Simulation summary

a-GaZnO (Ga:Zn = 1:5), Zn atom (neighbours O at 1.91, 1.93 and 1.93 Å; nearest metal Zn at 2.95 Å; 1.92 Å from the defect) at an O vacancy (charge +1; the missing O was bonded to 4 Zn; nearest metals Zn at 1.7 Å, Zn at 1.9 Å, Zn at 2.1 Å, Zn at 2.5 Å and Zn at 3.4 Å)
functional: DFT (r2SCAN)
remark: not checked against measurements; a learned potential made the glass; the isotropic part lacks core polarization; this form is never the stable one in HSE06
contact hyperfine coupling to the Zn-67 nucleus: 28.6 MHz
smallest-magnitude principal component of the zinc-67 hyperfine interaction: 24.1 MHz
intermediate-magnitude ⁶⁷Zn A-tensor principal component: 24.4 MHz
principal ⁶⁷Zn hyperfine coupling constant of largest magnitude: 37.2 MHz

SiMe3(NHSiMe3) adsorbed on amorphous SiO2 with 4.1 F per nm², molecular adsorption, coverage 0.69 nm⁻²
functional: rev-vdW-DF2//r2SCAN+rVV10
remark: not checked against measurements; one small patch, and a learned potential made the glass; the surface is metastable, as it has a lower form
Ead (negative values indicate attraction to the surface): -0.61 eV

the reaction cyclo[CCCHCHCH]* → CCHCHCHC* on Si/Ti-terminated C54-TiSi2(131) (axes a < b < c)
functional: rev-vdW-DF2
remark: this method missed its lab check
ETS − EIS, with the adsorbed reactant as initial state: 1.59 eV

glassy HfF4, reaction Hf* + 4 F* + 2 CO(g) → Hf vacancy + HfF4(CO)2(g) at a top Hf atom (originally bonded to 6 F), cell area 1.39 nm²
functional: r2SCAN+rVV10
remark: not checked against measurements; one site of one small amorphous model
overall reaction energy per atom removed: 2.34 eV

atomic F adsorbed on Cu(111)
functional: rev-vdW-DF2
d(F_ads–Cu_surf), shortest: 2.08 angstrom

reaction Ti(N(CH3)2)2Cl2* → Ti(N(CH3)2)Cl2* + N(CH3)2* on N/Ti-terminated TiN(100)
functional: r2SCAN+rVV10//rev-vdW-DF2
remark: this method puts whole depositions too far uphill
surface reaction energy ΔE, each adsorbate in its own cell: 1.20 eV

isolated neutral Co–W diatomic system, lowest-energy state found, classical scattering from the repulsive branch, as a function of c.m. collision energy
functional: scalar-relativistic r2SCAN
remark: not checked against measurements
diffusion cross section at 100 eV: 3.89 Å²
diffusion cross section at 300 eV: 2.60 Å²
diffusion cross section at 1000 eV: 1.54 Å²
diffusion cross section at 3000 eV: 0.867 Å²

aqueous cleavage of the Sn-O bond of Sn(OH)3-OZn(OH)(H2O)2 (a cluster model of an oxide of In, Ga, Zn or Sn, such as IGZO or ITO) by OH⁻, hydrolysis reaction, 3 additional explicit waters, etchant concentration 1 mol/L
functional: ωB97M-V/SMD//B3LYP-D4
remark: this method missed its lab check; includes the metal's uptake of water; the metal may hold too few waters; forms with a further bridge, which can be much lower, were left out
complexation free energy at 25 °C (reactant complex minus separated reactants): -129.0 kJ mol⁻¹
relative Gibbs free energy of the Sn–O cleavage TS at 25 °C (separated reactants = 0): -73.6 kJ mol⁻¹
relative free energy of the product complex (PC) at 25 °C, with the sum of the isolated reactants set to zero: -112.4 kJ mol⁻¹